Simulation summary

MACE-MPA-0+D3(BJ) (machine-learned potential) gives Ba2LaSbO6 (space group C2/m) a ΔE relative to R-3 of 0.05 meV atom⁻¹.

LDA gives sulfur (S) (space group P3_221, trigonal) (remark: doubtful: it includes the strain energy of another functional's geometry) a ΔE relative to R-3 of -10.78 meV atom⁻¹.

PBE+D3 predicts that potassium metaantimonate (KSbO3) (space group Fd-3m, cubic) (remark: doubtful: it includes the strain energy of another functional's geometry) has a ΔE relative to R-3 of 65.08 meV atom⁻¹.

LDA predicts that diamond (carbon) has a ΔE relative to R-3 of -836.3 meV atom⁻¹.